Computed values

We ran r²SCAN+rVV10 on C11H11BrN2O2S (space group P-1) and found that its avg. Bader vol. (C) is 9.4 Å^3, its avg. Bader vol. (H) is 5.8 Å^3, its avg. Bader vol. (O) is 13.3 Å^3, its avg. Bader vol. (N) is 16.7 Å^3, its avg. Bader vol. (S) is 25.7 Å^3 and its avg. Bader vol. (Br) is 36.6 Å^3.

When BaAu5Si2 (space group Pnma) is calculated with r2SCAN meta-GGA, the avg. Bader vol. (Ba) is 25.1 Å^3, the avg. Bader vol. (Au) is 23.4 Å^3 and the avg. Bader vol. (Si) is 12.8 Å^3.

When Au2InSb (space group Pm) is calculated with r2SCAN meta-GGA, the avg. Bader vol. (Au) is 23.4 Å^3, the avg. Bader vol. (In) is 19.0 Å^3 and the avg. Bader vol. (Sb) is 22.5 Å^3.

When TlAuI2Cl2 (space group C2/c) is calculated with r²SCAN+rVV10, the avg. Bader vol. (Tl) is 31.9 Å^3, the avg. Bader vol. (Au) is 21.5 Å^3, the avg. Bader vol. (I) is 40.6 Å^3 and the avg. Bader vol. (Cl) is 29.6 Å^3.

When Fe5Rh3 (space group Cmmm) is calculated with r2SCAN meta-GGA, the avg. Bader vol. (Fe) is 10.9 Å^3 and the avg. Bader vol. (Rh) is 16.5 Å^3.

We ran r²SCAN+U on KNpPuBr6 (space group P-31c) and found that its avg. Bader vol. (K) is 23.4 Å^3, its avg. Bader vol. (Np) is 22.5 Å^3, its avg. Bader vol. (Pu) is 25.0 Å^3 and its avg. Bader vol. (Br) is 44.9 Å^3.

We ran r2SCAN meta-GGA on ZrB (space group Pnma) and found that its avg. Bader vol. (Zr) is 14.5 Å^3 and its avg. Bader vol. (B) is 12.7 Å^3.

When Sr3MgZn3 (space group Cmcm) is calculated with r2SCAN meta-GGA, the avg. Bader vol. (Sr) is 23.8 Å^3, the avg. Bader vol. (Mg) is 21.0 Å^3 and the avg. Bader vol. (Zn) is 38.2 Å^3.

When Y6P3SeS2 (space group C2/m) is calculated with r2SCAN meta-GGA, the avg. Bader vol. (Y) is 15.3 Å^3, the avg. Bader vol. (P) is 30.1 Å^3, the avg. Bader vol. (Se) is 31.1 Å^3 and the avg. Bader vol. (S) is 28.7 Å^3.

We ran r²SCAN+rVV10 on Cs2OsO2Br4 (space group I4/mmm) and found that its avg. Bader vol. (Cs) is 38.0 Å^3, its avg. Bader vol. (Os) is 13.0 Å^3, its avg. Bader vol. (O) is 20.1 Å^3 and its avg. Bader vol. (Br) is 36.8 Å^3.

We ran r2SCAN meta-GGA on RbPdTeO6 (space group P312) and found that its avg. Bader vol. (Rb) is 27.2 Å^3, its avg. Bader vol. (Pd) is 10.7 Å^3, its avg. Bader vol. (Te) is 8.9 Å^3 and its avg. Bader vol. (O) is 15.5 Å^3.

When LiCrUSe4 (space group Imma) is calculated with r2SCAN meta-GGA, the avg. Bader vol. (Li) is 4.2 Å^3, the avg. Bader vol. (Cr) is 11.2 Å^3, the avg. Bader vol. (U) is 20.7 Å^3 and the avg. Bader vol. (Se) is 34.4 Å^3.

When Ti5Co4In (space group P4/mmm) is calculated with r2SCAN meta-GGA, the avg. Bader vol. (Ti) is 10.7 Å^3, the avg. Bader vol. (Co) is 16.9 Å^3 and the avg. Bader vol. (In) is 24.2 Å^3.

We ran r2SCAN meta-GGA on Ni3S2 (space group P-42_1m) and found that its avg. Bader vol. (Ni) is 11.0 Å^3 and its avg. Bader vol. (S) is 16.8 Å^3.

We ran r2SCAN meta-GGA on Mg3O(CO3)2 (space group I-42m) and found that its avg. Bader vol. (Mg) is 4.8 Å^3, its avg. Bader vol. (C) is 3.3 Å^3 and its avg. Bader vol. (O) is 16.3 Å^3.

We ran r2SCAN meta-GGA on KTlMo2O8 (space group P-3m1) and found that its avg. Bader vol. (K) is 20.0 Å^3, its avg. Bader vol. (Tl) is 15.3 Å^3, its avg. Bader vol. (Mo) is 11.4 Å^3 and its avg. Bader vol. (O) is 18.9 Å^3.

When Sr2CoO4 (space group I4/mmm) is calculated with r²SCAN+U, the avg. Bader vol. (Sr) is 16.1 Å^3, the avg. Bader vol. (Co) is 6.8 Å^3 and the avg. Bader vol. (O) is 13.2 Å^3.

When BaSr2Al4 (space group Immm) is calculated with r2SCAN meta-GGA, the avg. Bader vol. (Ba) is 29.9 Å^3, the avg. Bader vol. (Sr) is 24.8 Å^3 and the avg. Bader vol. (Al) is 37.9 Å^3.

We ran r2SCAN meta-GGA on BaRh2Zn3 (space group Cmcm) and found that its avg. Bader vol. (Ba) is 26.5 Å^3, its avg. Bader vol. (Rh) is 20.9 Å^3 and its avg. Bader vol. (Zn) is 15.9 Å^3.

When chalcopyrite CuGaSe2 is calculated with r2SCAN meta-GGA, the avg. Bader vol. (Cu) is 15.2 Å^3, the avg. Bader vol. (Ga) is 14.8 Å^3 and the avg. Bader vol. (Se) is 28.6 Å^3.

We ran r2SCAN meta-GGA on MnRh2As (space group Immm) and found that its avg. Bader vol. (Mn) is 10.2 Å^3, its avg. Bader vol. (Rh) is 15.8 Å^3 and its avg. Bader vol. (As) is 14.7 Å^3.

We ran r2SCAN meta-GGA on Ag2MgZr2F14 (space group C2/m) and found that its avg. Bader vol. (Ag) is 15.3 Å^3, its avg. Bader vol. (Mg) is 4.5 Å^3, its avg. Bader vol. (Zr) is 9.5 Å^3 and its avg. Bader vol. (F) is 15.3 Å^3.

We ran r2SCAN meta-GGA on B2 RhBe and found that its avg. Bader vol. (Rh) is 19.1 Å^3 and its avg. Bader vol. (Be) is 2.0 Å^3.

We ran r2SCAN meta-GGA on YMnFe (space group Imma) and found that its avg. Bader vol. (Y) is 16.3 Å^3, its avg. Bader vol. (Mn) is 19.0 Å^3 and its avg. Bader vol. (Fe) is 19.7 Å^3.

We ran r²SCAN+rVV10 on RbCd3Cl7 (space group C2/m) and found that its avg. Bader vol. (Rb) is 26.9 Å^3, its avg. Bader vol. (Cd) is 16.6 Å^3 and its avg. Bader vol. (Cl) is 28.1 Å^3.

We ran r2SCAN meta-GGA on ScHfSb (space group I4/mmm) and found that its avg. Bader vol. (Sc) is 13.0 Å^3, its avg. Bader vol. (Hf) is 19.6 Å^3 and its avg. Bader vol. (Sb) is 35.5 Å^3.

When SrIr4B4 (space group P4_2/n) is calculated with r2SCAN meta-GGA, the avg. Bader vol. (Sr) is 16.2 Å^3, the avg. Bader vol. (Ir) is 17.8 Å^3 and the avg. Bader vol. (B) is 7.5 Å^3.

We ran r2SCAN meta-GGA on LaCo6Ga6 (space group Immm) and found that its avg. Bader vol. (La) is 19.4 Å^3, its avg. Bader vol. (Co) is 13.0 Å^3 and its avg. Bader vol. (Ga) is 15.0 Å^3.

We ran r²SCAN+rVV10 on BaSrPtSi (space group R3m) and found that its avg. Bader vol. (Ba) is 41.1 Å^3, its avg. Bader vol. (Sr) is 40.5 Å^3, its avg. Bader vol. (Pt) is 31.1 Å^3 and its avg. Bader vol. (Si) is 23.5 Å^3.

When Nb6AuAl (space group Pm-3) is calculated with r2SCAN meta-GGA, the avg. Bader vol. (Nb) is 17.1 Å^3, the avg. Bader vol. (Au) is 22.8 Å^3 and the avg. Bader vol. (Al) is 15.2 Å^3.

We ran r2SCAN meta-GGA on YScIrCu (space group F-43m) and found that its avg. Bader vol. (Y) is 14.1 Å^3, its avg. Bader vol. (Sc) is 11.2 Å^3, its avg. Bader vol. (Ir) is 29.7 Å^3 and its avg. Bader vol. (Cu) is 19.1 Å^3.

When C24H20N4O4 (space group P-1) is calculated with r²SCAN+rVV10, the avg. Bader vol. (C) is 10.1 Å^3, the avg. Bader vol. (H) is 5.3 Å^3, the avg. Bader vol. (O) is 16.3 Å^3 and the avg. Bader vol. (N) is 12.9 Å^3.